Calculated properties

At the DD-r²SCAN level, substitutional Sc in diamond cubic silicon (μ_tot(q = +1) = 0 μB, μ_tot(q = 0) = 1 μB, q = 0 in a metastable atomic configuration) (remark: it has rearranged away from the named sites; such values missed their lab check) shows a free-to-bound emission linewidth at 0 K (electron capture in charge state +1) of 0.09 eV and a full width at half maximum of the emission band at 0 K for hole capture at charge 0 of 0.11 eV.
At the DD-r²SCAN level, a Hf-site vacancy in m-hafnium oxide (spin-polarized, total moment 1 μB at charge state -3 and 0 μB at charge state -4) (remark: one charge is never the lowest (negative U); such values missed their lab check) shows a free-to-bound emission linewidth at 0 K (electron capture in charge state -3) of 0.61 eV.
At the HISS level, the complex formed by a Si-site vacancy and a F-for-C substitution in 4H-silicon carbide in P6_3mc (Si on h and C on k, m = 1 μB at charge -2, m = 0 μB at charge -3, q = -3 in a metastable configuration) (remark: such values missed their lab check) shows a full width at half maximum of the emission band at 0 K for hole capture at charge -3 of 0.43 eV.
According to HISS, a Cr-for-Si substitution in β-silicon nitride (spin-polarized, total moment 3 μB at charge state -1 and 4 μB at charge state -2) (remark: such values missed their lab check) has a free-to-bound emission linewidth at 0 K (electron capture in charge state -1) of 0.60 eV and a full width at half maximum of the emission band at 0 K for hole capture at charge -2 of 0.61 eV.
At the HISS level, a Hg-for-Ga substitution in wurtzite gallium nitride (spin-polarized, total moment 1 μB at charge state 0 and 0 μB at charge state -1) (remark: such values missed their lab check) shows a free-to-bound emission linewidth at 0 K (electron capture in charge state 0) of 0.38 eV and a full width at half maximum of the emission band at 0 K for hole capture at charge -1 of 0.33 eV.
According to r2SCAN, an As-for-O substitution in low quartz (silica) (spin-polarized, total moment 1 μB at charge state 0 and 0 μB at charge state -1) (remark: a lower state was found; such values missed their lab check) has a free-to-bound emission linewidth at 0 K (electron capture in charge state 0) of 0.60 eV and a full width at half maximum of the emission band at 0 K for hole capture at charge -1 of 0.60 eV.
According to r2SCAN, substitutional Se in germanium-I (spin-polarized, total moment 1 μB at charge state +1 and 0 μB at charge state 0) (remark: depends on the cell's size; such values missed their lab check) has a free-to-bound emission linewidth at 0 K (electron capture in charge state +1) of 0.02 eV and a full width at half maximum of the emission band at 0 K for hole capture at charge 0 of 0.03 eV.